Simulation summary

[HSE06 ΔSCF on r2SCAN+rVV10 geometries] α-cristobalite SiO2(101) with OSiMe3 and OH coverages of 2.4 and 2.4 nm⁻², C atom (in a molecule with no bond to the surface; bonded to 2 C and N) of intact adsorbed aniline, areal coverage of 0.61 per square nanometer (remark: its lab check passed, but had no case like this; one of several forms of this termination): C 1s XPS binding energy referred to the vacuum level of the surface before adsorption and calibrated to a single measured peak = 290.44 eV
[RPBE ΔSCF on r2SCAN+rVV10 geometries] adsorbate-free Ru(0001), C atom (in C6H7; bonded to 3 C, and to Ru of the surface) of reacted Pt(MeCp)Me3 (split into C2H6Pt (on Ru), C6H7 (on Ru) and CH3 (on Ru)), areal coverage of 0.99 per square nanometer (remark: its lab check passed, but had no case like this; other products may be lower): Fermi-referenced C 1s XPS binding energy calibrated to a single measured peak = 284.20 eV
[r2SCAN ΔSCF on r2SCAN+rVV10 geometries] adsorbate-free Mo(110), C atom (bonded to 3 H and C; C-C 1.51 Å) of intact adsorbed acetone, areal coverage of 0.89 per square nanometer: Fermi-referenced C 1s XPS binding energy calibrated to a single measured peak = 284.57 eV
[PBEsol ΔSCF on r2SCAN+rVV10 geometries] adsorbate-free Rh(111), C atom (in C8H10O2Ru; bonded to 2 H, C and Ru; one of 2 alike) of the adsorbed product of the step Ru(dmbd)(CO)3 → Ru(dmbd)(CO)2* + CO* (dmbd = 2,3-dimethylbutadiene), areal coverage of 1.01 per square nanometer (remark: its lab check passed, but had no case like this; the product may have lower forms; a charge-transfer final state, so the main line may lie higher): Fermi-referenced C 1s XPS binding energy calibrated to a single measured peak = 283.40 eV
[PBEsol ΔSCF on r2SCAN+rVV10 geometries] adsorbate-free Ir(111), C atom (in C14H17Ru; bonded to C and Ru, and to 3 Ir of the surface) of reacted Ru(EtCp)2 (split into C14H17Ru (on Ir) and H (on Ir)), areal coverage of 0.98 per square nanometer (remark: its lab check passed, but had no case like this; other products may be lower): Fermi-referenced C 1s XPS binding energy calibrated to a single measured peak = 284.44 eV
[HSE06 ΔSCF on r2SCAN+rVV10 geometries] Si(100)-(2×1) with every dimer capped by one OH and one H, the OH groups aligned on one side of the row, C atom (in C9H24HfN3; bonded to 3 H and C; one of 3 alike) of the adsorbed product of the step O-H* + Hf(NEtMe)4 → O-Hf(NEtMe)3* + HNEtMe, areal coverage of 0.85 per square nanometer (remark: its lab check passed, but had no case like this; the product may have lower forms): C 1s XPS binding energy referred to the vacuum level of the surface before adsorption and calibrated to a single measured peak = 289.39 eV
[HSE06 ΔSCF on r2SCAN+rVV10 geometries] a-Al2O3 (7.2 OH/nm²), C atom (bonded to 3 H and Al; one of 2 alike) of intact adsorbed AlMe2(OiPr), areal coverage of 0.90 per square nanometer (remark: its lab check passed, but had no case like this; one small patch, and a learned potential made the glass; the surface is metastable, as it has a lower form; a bond of the surface opens): C 1s XPS binding energy referred to the vacuum level of the surface before adsorption and calibrated to a single measured peak = 288.19 eV
[r2SCAN ΔSCF on r2SCAN+rVV10 geometries] HfO2(-111) (monoclinic, hydroxylated, 2.3 terminal OH nm⁻² + 2.3 bridging OH nm⁻²), C atom (in C3H9HfNO; bonded to 3 H and N) of the adsorbed product of the step (O)2Hf(NEtMe)2* + H2O → (O)2Hf(NEtMe)(OH)* + HNEtMe (earlier: Hf(NEtMe)4 binds at O-H and loses NEtMe as HNEtMe, then the grafted group loses NEtMe as HNEtMe to another O-H), areal coverage of 0.76 per square nanometer (remark: its lab check passed, but had no case like this; the product may have lower forms): C 1s XPS binding energy referred to the vacuum level of the surface before adsorption and calibrated to a single measured peak = 290.61 eV
[PBEsol ΔSCF on r2SCAN+rVV10 geometries] gaseous hexafluoroacetylacetone (enol) (Hhfac), C atom (bonded to 3 F and C; C-F 1.34 Å, C-C 1.52 Å), isolated molecular species: C 1s core ionization energy (vacuum-level reference, calibrated using one measured peak) = 298.89 eV, C 1s BE shift from C with 4 bonded H neighbors in CH4 vapor = 8.05 eV
[RPBE ΔSCF on r2SCAN+rVV10 geometries] clean C54 TiSi2(001) surface, C atom (bonded to 3 H and O) of intact adsorbed MeOH, areal coverage of 0.64 per square nanometer (remark: its lab check passed, but had no case like this; the thin slab distorts; the surface is metastable, as it has a lower form): Fermi-referenced C 1s XPS binding energy calibrated to a single measured peak = 287.26 eV
[PBEsol ΔSCF on r2SCAN+rVV10 geometries] adsorbate-free W(110), C atom (in C5MoO5; bonded to O and Mo, and to 3 W of the surface; C-O 1.39 Å, C-Mo 2.22 Å, C-surface W 2.12 to 2.23 Å) of the adsorbed product of the step Mo(CO)6 → Mo(CO)5* + CO*, areal coverage of 0.88 per square nanometer (remark: its lab check passed, but had no case like this; the product may have lower forms): Fermi-referenced C 1s XPS binding energy calibrated to a single measured peak = 284.50 eV
[r2SCAN ΔSCF on r2SCAN+rVV10 geometries] β-Si3N4(0001) with 6.0 NH2 and 6.0 NH per nm², C atom (in C5H15N2Si; bonded to 3 H and N; one of 4 alike) of the adsorbed product of the step N-H* + SiMe2(NMe2)2 → N-SiMe(NMe2)2* + CH4, coverage 0.67 per nm² (remark: its lab check passed, but had no case like this; the product may have lower forms): C 1s XPS binding energy referred to the vacuum level of the surface before adsorption and calibrated to a single measured peak = 289.83 eV